First-principles data

compound & symmetry & method & remark & net moment [μB/atom] \\
\hline
MoMn3AlAs4 & Pmn21 & r2SCAN+rVV10 & - & 1.21 \\
CuAlSn$_{2}$As$_{4}$ & #82 & r2SCAN & - & 0.00 \\
MnFe11B24 & Pm & r2SCAN & the magnetic order is undecided & 0.02 \\
La$_{2}$Co$_{2}$S$_{5}$ & #62 & HSE06+D3 & - & 0.00 \\
CoMnBO$_{5}$ & #186 & r2SCAN+U & - & 0.00 \\
CaNb$_{3}$O$_{6}$ & #71 & r2SCAN & - & 0.00 \\
Mg$_{2}$Si$_{2}$Te$_{5}$S & #3 & r2SCAN+rVV10 & - & 0.00 \\
Al$_{2}$N & #194 & r2SCAN & - & 0.00 \\
MnCoB & Pnma & r2SCAN & - & 1.51 \\
V$_{2}$P & #38 & r2SCAN & - & 0.00 \\
Sn$_{2}$C & #141 & r2SCAN & - & 0.00 \\
TaNbO$_{4}$ & #4 & r2SCAN & - & 0.00 \\
Co$_{4}$Sn$_{5}$ & #12 & r2SCAN & the magnetic order is undecided & 0.78 \\
MnGa(AsO$_{4}$)$_{2}$ & #5 & HSE06 & - & 0.33 \\
La$_{2}$ZnRhSe$_{6}$ & #1 & r2SCAN+rVV10 & - & 0.00 \\
Cu$_{2}$Al$_{2}$O$_{5}$ & #12 & r2SCAN & - & 0.00 \\